According to r2SCAN+rVV10, an isolated slab with 6 metal-atom layers built from bulk ferroelectric Pca21 HfO₂ in the (100) orientation (c as the polar axis, 2 surface oxygen exchanged one-for-one for NH on each side per 25 Å² cell) (remark: not checked against measurements) has a polar displacement in the film's middle as a share of the bulk's (along the bulk's direction) of 94 %, a polar displacement of the cations relative to the anions in the film's middle (in-plane magnitude) of 0.271 Å and a polar displacement of the cations relative to the anions in the film's middle (out-of-plane magnitude) of 0.000 Å.
According to ωB97M-V//ωB97X-D3(BJ), the gas-phase formation of WO(SiH₃)F₃ and SiH₃F from WOF₄ and Si₂H₆ by silylation (remark: not checked against measurements; DFT didn't confirm the whole path; part of the path wasn't followed, so the barrier may be higher) has a transition-state enthalpy at 298 K (relative to the separated reactants, singlet path) of 132.4 kJ/mol.
According to transition-state theory on optB88-vdW//r2SCAN+rVV10, the reaction [C4H11O3P]* + Ru(tmm)(CO)3 → [C4H11O3P]Ru(tmm)(CO)2* + CO (Ru(tmm)(CO)3 = tricarbonyl(trimethylenemethane)ruthenium) at a full inhibitor layer of butylphosphonic acid (bound by BuPO3H2 → PC4H10O3* + ½ H2; 5.7 per nm²), less one molecule per cell, on Ru (0001), bare (A = 1.57 nm², P = 10 Pa) (remark: not checked against measurements; from a constrained structure, not a true saddle; the final products' energy is unknown; the reference layer relaxed to a lower form; with estimated vibrations) has a log10 of the net rate per site in s⁻¹, ignoring competing reactions (150 °C) of -42.0, a log10 of the net rate per site in s⁻¹, ignoring competing reactions (250 °C) of -34.2 and a log10 of the net rate per site in s⁻¹, ignoring competing reactions (350 °C) of -28.9.
At the PBE0-D3(BJ)//ωB97M-V level, the gas-phase reaction BH2(iBu) → BH3 + Me2C=CH2 (remark: the same calculation in ωB97M-V missed its lab check; the saddle lies below the separated products) shows an activation enthalpy at 298 K (one step) of 50.3 kJ/mol.
According to rev-vdW-DF2, substitutional B at the Al site 2.1 Å below the Al/Ni-terminated NiAl(110) surface (remark: this method missed its lab check on pure metals) has a substitution energy (B taken from gaseous BH3 minus 3/2 H2, Al returned to solid Al) of 0.74 eV and a segregation energy (from the like site 4.2 Å deep, negative if this site is favored) of -0.29 eV.
According to PBEsol on r2SCAN+rVV10 geometries, Si(Hf) substitutional point defect at the 180° domain wall with (100) wall plane in FE orthorhombic Pca2_1 HfO₂ (tetragonal motif maintained across the boundary, polar layers not offset, defect with charge 0 at (0.5, 0, 0.5) in the paraelectric parent cell, 51 Å² of boundary per defect) (remark: not checked against measurements) has a size of its energy difference between the two domains of 0.002 eV.
At the r2SCAN+rVV10//rev-vdW-DF2 level, the decomposition of SiCl₃* into SiCl₂* and Cl* over Ni/Si-terminated NiSi(010) (lattice constants ordered b < a < c) (remark: the same calculation in rev-vdW-DF2 missed its lab check) shows an activation barrier from the adsorbed reactant of 0.12 eV.
At the hybrid DFT (HSE06) level, Zn/Ta co-substituted wurtzite AlN with cation-site fractions of 33.3% Zn and 16.7% Ta (zero external stress, random alloy modelled by one Al₂₄Zn₁₆Ta₈N₄₈ SQS) (remark: this method missed its lab check) shows a calculated band gap (counting any defect levels) of 2.28 eV.
According to RPBE at r2SCAN's lattice, the C_Al–C_Al pair in corundum (aluminium oxide) (charge +2, Ci symmetry, local vibrational mode: the 3rd highest of 6, shared by the defect's C and C) (remark: its lab check passed, but had no case like this) has a harmonic wavenumber of 1303 cm-1.
According to optB88-vdW//rev-vdW-DF2, the reaction WOCl4* + SiH3* → WOCl3* + SiH3Cl* on Si-terminated tetragonal WSi2(112) (remark: this method puts whole depositions too far uphill; the surface itself rearranges) has a reaction energy (each species adsorbed separately) of 0.17 eV.
At the hybrid DFT (HSE06) level, extra H atom at an interstitial site near the amorphous Hf₀.₅Zr₀.₅O₂/amorphous SiO₂ interface (4.5 Å inside a-Hf₀.₅Zr₀.₅O₂ from interface 1, coordinated by 1 O (q = +2) or by 1 Hf and 1 Zr (q = -2), E_F = E_V of a-Hf₀.₅Zr₀.₅O₂, H₂ molecule reference) (remark: one site in one model; its depth differs with its charge; not checked against measurements) shows a formation energy (charge -1) of 4.26 eV.
At the HSE06//r2SCAN+rVV10 level, the removal of one surface atom as GaCl3(g) on Cl/GaAs(110) with 3.0 Cl atoms nm⁻² adsorbed on the originally clean surface (surface unit cell of 1.35 nm²) (remark: not checked against measurements; a rebuilt layer, which a real surface needn't reach; an upper bound) shows a removal energy (at the easiest site found, with any ligands taken from the surface) of 3.44 eV.